DFT results

1. amorphous ternary oxide containing gallium and zinc in a mole ratio of 5 to 1, Zn atom (neighbours O at 1.96, 1.97, 2.01 and 2.16 Å; nearest metal Zn at 2.86 Å; 5.07 Å from the defect) at an O vacancy holding two H (charge +1; as one H on metal and a hydroxyl; the missing O was bonded to 3 Ga; nearest metals Ga at 1.8 Å, Ga at 1.9 Å, Ga at 2.3 Å, Zn at 2.8 Å and Ga at 3.0 Å): HSE06 on r²SCAN geometries (remark: a learned potential made the glass; this form is never the stable one in HSE06) spin-up minus spin-down s-electron count in the atomic PAW sphere 0.004 electrons, p spin population ρ_p inside the atom's PAW sphere 0.002 electrons, d-projected spin population within the atomic PAW sphere 0.001 electrons
2. alpha-quartz SiO2 (space group P3221, #154), Ir in an interstitial position, total magnetization (μB): 2 for q = +1, 1 for q = 0, metastable minimum for q = +1: DD-r²SCAN (1+/0) charge transition level above the VBM 6.15 eV, donor ionization energy (1+/0) 4.44 eV
3. amorphous Al2O3 surface with OH at an areal density of 7.2 nm⁻², Cl atom (bonded to Mo; accepting 2 H bonds from O; one of 4 alike) of intact adsorbed MoOCl4, adsorption density 0.90 nm⁻²: r²SCAN ΔSCF on r²SCAN+rVV10 geometries (remark: not checked against measurements; one small patch, and a learned potential made the glass; the surface is metastable, as it has a lower form) Cl 2p3/2 BE shift, initial-state part (reference: Cl bonded to Mo in gas-phase MoOCl4) -0.79 eV
4. gaseous In(PH3)⁻, triplet, anion of: (phosphine)indium: ωB97M-V//ωB97X-D3(BJ) (remark: the singlet is spin-contaminated, so the true gap is probably about twice this) S–T gap E_singlet − E_triplet (without ZPVE) 0.11 eV
5. electron-induced ion-pair dissociation of gaseous Pt(CO)2(PF3) into CO⁺ and Pt(CO)(PF3)⁻: B2GP-PLYP-D3(BJ)//ωB97X-D3(BJ) (remark: not checked against measurements) E_th (thermochemical, 0 K) 14.26 eV
6. TiO2 in its rutile form, (100) film strained 25% of the way to the lattice of RhO2, space group Pnn2, the ideal rutile cell's axes: GGA-PBEsol (remark: not checked against measurements; functionals disagree on whether it's polar; undoped rutile TiO2 comes out much too soft) average polar displacement of Ti along a 0.000 angstrom, polar displacement parallel to b averaged over titanium sites 0.000 angstrom, mean polar displacement Δ_Ti along c 0.061 angstrom
7. H adsorbed on clean Ir(111), coverage 7.9 nm⁻², reaction 1/2 H2(g) → H(surface), surface unit cell of 0.76 nm²: RPBE//r²SCAN+rVV10 (remark: r2SCAN+rVV10 missed its lab check) ΔE_r averaged over coverage from 0 to this value -0.31 eV, mean differential reaction energy over the coverage step from 5.2 per nm² to this coverage -0.23 eV
8. electron-attachment-induced cleavage of vapor-phase MgH(NH2) into neutral Mg(NH2) and the atomic hydrogen anion: r²SCAN-D4//ωB97X-D3(BJ) (remark: not checked against measurements) E_th (thermochemical, 0 K) 2.17 eV
9. bare rutile TiO2(110), top Ti atom (originally bonded to 5 O) carrying 4 OCH3 (the surface has 4 H on its O atoms), 1.15 nm² cell: r²SCAN+rVV10 (remark: a state may be metastable; sensitive to the slab's thickness) Bader charge of the Ti atom 2.32 e, total Bader charge on the ligands -2.32 e, outward shift of the Ti atom 2.20 angstrom, shortest Ti–surface bond length 1.94 angstrom, residual coordination number of the Ti atom to the surface 2
10. amorphous In-Ga-Zn oxide (In:Ga:Zn = 5:1:3), Zn atom (bonded to 3 O; to 4 O without the defect; 2.32 Å from the defect) at an O vacancy holding one H (charge +1; as H on metal; the missing O was bonded to 1 Ga and 2 Zn; nearest metals Ga at 1.8 Å, Zn at 2.0 Å, Zn at 2.3 Å, Zn at 2.9 Å and Zn at 3.2 Å): r²SCAN (remark: not checked against measurements; a learned potential made the glass; without the cell's charged background, about 0.2 eV higher per unit of positive charge; with the core hole its sign may differ) initial-state Zn 1s binding energy relative to the average for zinc in the defect-free film 1.04 eV, Zn 1s BE shift (initial state only, same atom, defective minus pristine) 1.19 eV
11. gas-phase ligand exchange between MoO2Br2 and SiH2I2 to form MoO2BrI and SiH2BrI: ωB97X-D3(BJ) ΔS_rxn at 298 K and 1 bar 11.4 J/(mol K), vibrational zero-point term in Δ_rH 0.4 kJ mol⁻¹
12. gaseous GaH2Me, name: dihydrido(methyl)gallium: CCSD(T)//ωB97X-D3(BJ) IE_v 10.46 eV
13. H-covered Ge(001)-2×1, reaction H* + H* → H2(g) (recombinative desorption) with one atom from each of two neighbouring top atoms that aren't dimerised (GeH-H and GeH-H), 2.56 nm² cell: transition-state theory on RPBE//r²SCAN+rVV10 (remark: r2SCAN+rVV10 missed its lab check on barriers; a lower path may exist) log10 k (k in s⁻¹) at 300 °C -0.4, log10 k (k in s⁻¹) at 400 °C 2.0, log10 k (k in s⁻¹) at 500 °C 3.7
14. near-interfacial V_O in an amorphous HfO2/In2O3 bilayer, both layers amorphous, layer: amorphous HfO2, distance from interface 2: 3.0 Å, bonded atoms: 3 Hf: HISS (remark: one site in one model; shallow levels aren't counted; a lower structure may be missing) q for E_VBM ≤ E_F ≤ E_CBM in a-In2O3 2 e
15. SiH(NMe2)3 adsorbed on hydroxylated monoclinic HfO2(-111), with 2.3 terminal OH and 2.3 bridging OH per nm², molecularly adsorbed at 0.76 per nm²: r²SCAN+rVV10 (remark: not checked against measurements) energy of adsorption, negative when adsorption is favorable -1.37 eV
16. amorphous In-Ga-Zn oxide (In:Ga:Zn = 2:1:2), In atom (bonded to 6 O; 3.43 Å from the defect) at interstitial H (charge +1; as a hydroxyl; nearest metals Ga at 2.4 Å, In at 2.4 Å, In at 2.7 Å, Zn at 2.8 Å and Zn at 3.0 Å): r²SCAN (remark: not checked against measurements; a learned potential made the glass; without the cell's charged background, about 0.2 eV higher per unit of positive charge; with the core hole its sign may differ) initial-state In 1s binding energy relative to the average for indium in the defect-free film -0.24 eV, In 1s BE shift (initial state only, same atom, defective minus pristine) 0.25 eV
17. Ru(0001) (clean surface), reaction Ru(chd)(CO)3 → Ru(chd)(CO)2* + CO* (Ru(chd)(CO)3 = tricarbonyl(1,3-cyclohexadiene)ruthenium) at a full inhibitor layer of bis(dimethylamino)dimethylsilane (bound by SiMe2(NMe2)2 → SiC6H17N2* + ½ H2; 1.9 per nm²), 1.57 nm² surface unit cell: rev-vdW-DF2//r²SCAN+rVV10 (remark: not checked against measurements; the inhibitors move aside, over an unknown barrier) reaction energy with the products still adsorbed, referenced to the separated reactants -2.29 eV
18. rock-salt LuS (space group Fm-3m, #225), crystal structure from r2SCAN: r²SCAN+SOC + Boltzmann transport with a constant mean free path (remark: not checked against measurements) three-axis-averaged transverse orbital Δρ/ρ(0) at Bℓ = 100 T nm (ℓ the mean free path) 0.46 %, three-axis-averaged transverse orbital Δρ/ρ(0) at Bℓ = 1000 T nm (ℓ the mean free path) 10 %, longitudinal orbital MR (three-axis average, field × mean free path = 100 T nm) 0.13 %, longitudinal orbital MR (three-axis average, field × mean free path = 1000 T nm) 1.5 %
19. the reactant complex of the gas-phase insertion Pt(CH3)2(cod) + SiF2 → Pt(SiF2CH3)(CH3)(cod), singlet; cod: 1,5-cyclooctadiene: r²SCAN-D4//ωB97X-D3(BJ) (remark: not checked against measurements) H_rel (298 K, separated reactants as zero) -66.4 kJ mol⁻¹
20. Br-atom loss on electron ionization of gaseous B2Br4 (products: BBr2BBr⁺ + Br + 2 e⁻), parent molecule: diboron tetrabromide: B2GP-PLYP-D3(BJ)//ωB97X-D3(BJ) (remark: not checked against measurements) E_th (thermochemical, 0 K) 11.28 eV
21. gas-phase reaction Cu(acac)(N2) → Cu(acac) + N2, acac: acetylacetonato: PBE0-D3(BJ) (remark: this method missed its lab check) bond dissociation enthalpy at 298 K 82.0 kJ mol⁻¹, entropy of reaction at 298 K and 1 bar 136 J/(mol K)
22. Si(110) with an overlayer of SiO2, Si atom (bonded to 2 O at 1.64 to 1.67 Å and 2 Si at 2.33 to 2.38 Å; 2.4 Å from the defect's centre; 0.8 Å into the Si from the interface) at a Si vacancy (charge -1; spin moment 1 μB; 1.0 Å into the Si from the interface) in a stack: HSE (remark: one small model of the interface) ground-state IAO charge of Si 0.99 e
23. LiIr3 (space group Imm2, #44), r2SCAN-relaxed structure, a < c < b: HSE average Fermi velocity 7.61 ×10⁵ m/s
24. amorphous InGaZnO4, O atom (neighbours Ga at 1.84 Å (which has 4 O), Zn at 1.89 Å (4 O), Zn at 1.89 Å (4 O); 2.3 Å from the defect) at an O vacancy holding one H (charge -1; as H on metal; the missing O was bonded to 1 In, 1 Ga and 2 Zn; nearest metals Ga at 1.7 Å, Zn at 2.0 Å, Zn at 2.4 Å, In at 3.1 Å and Ga at 3.2 Å): r²SCAN (remark: not checked against measurements; a learned potential made the glass; it may ionize in a larger cell; metals trap two of the electrons, and in HSE06 such forms are almost never as stable as charge +1; without the cell's charged background, about 0.2 eV higher per unit of positive charge; with the core hole its sign may differ) initial-state O 1s binding energy relative to the average for oxygen in the defect-free film -1.05 eV, O 1s BE shift (initial state only, same atom, defective minus pristine) -0.88 eV